polar-oriented Al0.25Ga0.75N with Si3N4 overlayers, N atom (bonded to 2 Al at 1.83 to 1.99 Å and 2 Ga at 1.90 to 1.91 Å; 4.6 Å from the defect's centre; 1.3 Å into the Al0.25Ga0.75N from the interface at the N face (000-1) of Al0.25Ga0.75N) at an N vacancy (charge +1; 5.8 Å into the Al0.25Ga0.75N from the interface at the N face (000-1) of Al0.25Ga0.75N) in a stack / HSE06 ΔSCF (remark: atoms' shifts narrowly missed their lab check; one small model of the interface) / E_B(N 1s) − ⟨E_B⟩(N 1s inside defect-free Al0.25Ga0.75N): 0.05 eV
tetragonal hafnium silicate (space group I41/amd), phosphorus substitutional on silicon next to an oxygen vacancy, charge state -3, C1 symmetry / r²SCAN / length of the defect's P-O bond: 1.707 angstrom / net integrated spin magnetization: 0 Bohr magnetons
gas-phase ligand transfer Ta(N(CH3)2)5 + SiH2Cl2 -> TaH(N(CH3)2)4 + SiHCl2N(CH3)2 / ωB97X-D3(BJ) / length of the reacting Ta–N bond in the first reactant: 2.02 angstrom / Mayer bond order of the first reactant's reacting tantalum–nitrogen bond: 1.10 / Hirshfeld partial charge on the Ta atom of the first reactant: 0.73 e / d(Si–H) of the reacting bond in the second reactant: 1.47 angstrom / Mayer bond order (MBO) of the reactive Si–H bond in the second reactant: 0.94 / Hirshfeld (stockholder) charge of silicon in the second reactant: 0.35 e
tetragonal strontium titanate, silver substitutional on titanium, net charge -1, spin quantum number 1, approx. C1 local symmetry / HSE (remark: some of the distortion may be the host's own) / N↑ − N↓ summed over all Ag atoms: 0.88 electrons / N↑ − N↓ summed over all O atoms: 1.02 electrons / N↑ − N↓ summed over all Sr atoms: -0.02 electrons / N↑ − N↓ summed over all Ti atoms: 0.12 electrons
beta-Si3N4 (space group P63/m), Rh on Si's site, charge 0, spin 1/2, about Cs symmetry, nucleus: Si with 4 N at 1.69 to 1.74 Å, 3.13 Å from the atom with the most spin, mean of 2 alike / HSE (remark: the isotropic part lacks core polarization) / isotropic hyperfine constant a(²⁹Si): -20.7 MHz / axial component b of the ²⁹Si hyperfine tensor (A∥ = a + 2b): -1.74 MHz
HZO (space group Pc), gallium substitutional on hafnium next to a gallium substitutional on hafnium, polar orthorhombic phase, Hf and Zr in alternate (001) planes, charge -1, spin 1/2, about C1 symmetry, nucleus: Zr with 7 O at 2.03 to 2.29 Å, 2.19 Å from the atom with the most spin / PBEsol on HSE06 geometries (remark: this charge is never the stable one) / Voronoi atomic spin population ρ: -0.007 electrons
zinc-blende ZnSe (space group F-43m), Cl on Se's site next to interstitial H, charge 0, C2v symmetry, local vibrational mode: the 2nd highest of 4, a bend or wag of H across its bonds to Zn and Zn / r²SCAN / KE(defect H)/KE(mode): 0.97 / KE(defect Cl)/KE(mode): 0.03 / displacement angle θ relative to ⟨100⟩ (defect H): 0 °
pristine Si(100) in the p(2×2) asymmetric-dimer structure, band of the antisymmetric C-H stretch of CH3 bonded to N (the higher in wavenumber of 2 such; 2 modes per cell) at the reacting site after the step SiMe3(NMe2) → SiMe3* + NMe2*, 1.2 nm² supercell / r2SCAN+rVV10 (remark: not checked against measurements; the product may have lower forms) / infrared intensity I_⊥ (per cell, field perpendicular to the surface plane): 11 km/mol
Ni(CH2CHCH2)2 + SiH3N(CH3)2 → Ni(CH2CHCH2)(N(CH3)2) + SiH3CH2CHCH2 (ligand exchange, gas phase) / PW6B95-D3(BJ)//ωB97X-D3(BJ) (ωB97X-V for some structures) (remark: not checked against measurements) / singlet TS enthalpy at 298 K with respect to the isolated reactants (step 2 of 2): 97.2 kJ/mol
amorphous In-Ga-Zn-O (In:Ga:Zn = 1:2:1), O atom (of a hydroxyl; neighbours Ga at 1.93 Å (which has 5 O), Ga at 1.93 Å (4 O); H at 0.970 Å; 0.97 Å from the defect) at interstitial H (charge +1; as a hydroxyl; nearest metals Ga at 2.5 Å, Ga at 2.5 Å, Zn at 2.9 Å, In at 3.0 Å and In at 4.0 Å), spectrum broadened by 1 eV, photon energies calibrated using the experimental ZnO peak / LAK with a full core hole on r2SCAN geometries (remark: such values missed their lab check; a learned potential made the glass; includes a lasting rearrangement of the glass) / oxygen K-edge XAS onset (0.25 Mb cross-section threshold): 533.85 eV / centre of gravity of the oxygen K-edge X-ray absorption spectrum over 528–548 eV: 539.25 eV / E_peak (O K-edge XAS, peak 1 of 2): 536.2 eV / O K-edge absorption peak energy (2nd of 2 peaks): 538.9 eV
NH2(ads) → NH(ads) + H(ads) on Ti5Si3(0001) with mixed Si/Ti termination / harmonic transition-state theory on optB88-vdW//rev-vdW-DF2 (remark: the same calculation in rev-vdW-DF2 missed its lab check on barriers; the program warned about an electronic state) / log10 of the forward rate constant in s⁻¹ at 200 °C: 9.3 / log10 of the forward rate constant in s⁻¹ at 300 °C: 9.9 / log10 of the forward rate constant in s⁻¹ at 400 °C: 10.4 / log10 of the reverse rate constant in s⁻¹ at 300 °C, per site at unit coverages: -6.6
monoclinic HfO2(-111) hydroxylated to 2.3 bridged and 2.3 terminal OH groups/nm², B atom (bonded to 3 C, and to O of the surface) of intact adsorbed BMe3, θ = 0.76 nm⁻² / r2SCAN ΔSCF on r2SCAN+rVV10 geometries (remark: not checked against measurements) / core-level B 1s binding-energy shift (relative to B bonded to 3 C in gaseous BMe3): -2.37 eV / initial-state part of the B 1s shift (relative to B bonded to 3 C in gaseous BMe3): -0.69 eV / final-state (screening) part of the B 1s shift (relative to B bonded to 3 C in gaseous BMe3): -1.68 eV
interstitial H near the interface of amorphous La2O3 on amorphous SiO2, 2.8 Å into the amorphous La2O3 from interface 1, bonded to 1 La + 1 O at charge +1, bonded to 4 La at charge -1 / r²SCAN (remark: one site in one model; shallow levels aren't counted; its depth differs with its charge) / equilibrium charge state for E_F = E_VBM of a-La2O3: 1 e / stable charge state at the CBM of amorphous La2O3: -1 e
alpha-quartz germanium dioxide (space group P3121), aluminum substitutional on germanium next to a nitrogen substitutional on oxygen, charge state +1, C1 symmetry / r²SCAN / length of the defect's N-O bond: 1.336 angstrom / net integrated spin magnetization: 1 Bohr magnetons
amorphous In-Ga-Zn-O (In:Ga:Zn = 1:3:2), O atom (bonded to 1 In and 2 Ga; 2.94 Å from the defect) (the lower in coupling of 2 such) at interstitial H (charge -1; as H on metal; nearest metals Ga at 1.8 Å, In at 1.9 Å, Ga at 3.1 Å, Ga at 3.3 Å and Ga at 3.3 Å) / HSE06 on r2SCAN geometries (remark: such values missed their lab check; a learned potential made the glass; usually not the lowest form at this charge; includes a lasting rearrangement of the glass) / C_Q(¹⁷O): 5.42 MHz
transition state for F penetration into the Mo(100) surface, fluorine coverage 1.3 nm⁻², connecting the most favorable sites on the surface and at most 2.15 Å beneath it / rev-vdW-DF2 / vertical offset of F above the highest atoms of the clean substrate: -2.45 angstrom / d_min(F–Mo): 2.04 angstrom / q_Bader(F): -0.81 e